Compound	Symmetry	Functional	Slope of E_g versus pressure [meV/GPa]	Calculated band gap volume deformation potential [eV]	Calculated rate of change of the minimum vertical gap with the natural logarithm of volume [eV]	Bulk modulus [GPa]
LaTaN3	Cm	r2SCAN	-76.3	8.22	6.95	108